Q: What does DFT (PBEsol) give for La3Ga (Pm-3m) (r2SCAN structure) (remark: the lattice has imaginary phonons at 295 K in one or more functionals)?
A: The ballistic conductance per area (across the (001) plane) is 0.650 ×10¹⁵ S/m², the ballistic conductance per area (across the (110) plane) is 0.670 ×10¹⁵ S/m² and the ballistic conductance per area (across the (111) plane) is 0.682 ×10¹⁵ S/m².

Q: What does HSE06 (partly with r²SCAN force constants) + T-matrix and Boltzmann transport give for a Nb dopant on a Sn site in tetragonal rutile stannic oxide (charge +1, no free-carrier scattering, 1e20 defects/cm³, averaged over directions) (remark: the same calculation in r2SCAN missed its lab check on dopants that give free carriers; the defect's scattering is probably a little low; the change in the bonds probably reaches beyond the atoms calculated)?
A: The lattice thermal conductivity at 200 K is 65.7 W/(m K), the lattice thermal conductivity at 400 K is 30.2 W/(m K) and the lattice thermal conductivity at 600 K is 19.6 W/(m K).

Q: What does r²SCAN on HSE06 geometries give for a complex of a La dopant on a Hf site and an O vacancy defect in monoclinic hafnium dioxide (charge -2, spin 1/2, on the O site with 3 Hf at a mean 2.08 Å, about C1 symmetry)?
A: The net spin on all the Hf atoms is 0.61 electrons, the net spin on all the La atoms is 0.02 electrons and the net spin on all the O atoms is 0.36 electrons.

Task: estimate the ωB97M-V//ωB97X-D3(BJ) result for gaseous In(C5Me5)Me2 (name: dimethyl(pentamethylcyclopentadienyl)indium).
Answer: change in the cation's energy on relaxing from the neutral's geometry -0.54 eV